Simulation summary

clean (-111)-oriented monoclinic HfO₂ surface, surface O atom (bonded to Hf, and to Hf of the adsorbate; 0.4 Å above the adsorbate-free surface's top heavy atom) beside the adsorbed product of the step HfCl3* → HfCl2* + Cl* (earlier: HfCl4 dissociates at its bond to Cl), adsorption density 0.76 nm⁻²; r2SCAN+rVV10 (remark: the product may have lower forms); bond length O-Hf: 1.99 Å; bond length O-Hf (to the adsorbate): 1.91 Å